free-standing TiO2 in the rutile structure (P42/mnm, (110) slab, thickness = 6 cation layers) (2×1 cell, bare, doped with 1 Si for Ti per 38 Å² cell, dopants in the outermost cation layer) was studied in LDA on r²SCAN+rVV10 geometries (remark: the same calculation in r2SCAN+rVV10 missed its lab check), where its E_seg (vs. middle of the slab, negative = favorable) equals -0.038 eV per Si.